At the rev-vdW-DF2//r²SCAN+rVV10 level, the etch step (*O)3SiF + HF(g) + H2O(g) → (*O)2SiF2 + *OH + H2O(g) (HF breaking the Si-O back bond, with H2O as the proton's relay) on α-quartz SiO2(10-10) with 7.6 vicinal silanols per nm² (1.31 nm² cell) (remark: r2SCAN+rVV10 missed its lab check on barriers; a higher saddle may lie on the way; a lower path may exist; the reference surface relaxed to a lower form) shows an activation energy Ea, referenced to the adsorbed state of 1.77 eV, a transition-state energy relative to the separated reactants of 0.41 eV and a barrier for the reverse step, starting from the adsorbed products of 0.68 eV.
According to ωB97M-V//r²SCAN+rVV10 with a CCSD(T) cluster correction, the etch step (*Si)2(*SiH)Si(OH) + HF(g) → (*Si)2SiF(OH) + *SiH2 (HF breaking the Si-Si dimer bond) on (2×1)-reconstructed Si(100) carrying one H on every dimer atom (cell area 1.18 nm²) (remark: r2SCAN+rVV10 missed its lab check on barriers) has an activation energy Ea, referenced to the adsorbed state of 1.89 eV, a transition-state energy relative to the separated reactants of 1.40 eV and an Ea,rev of 2.97 eV.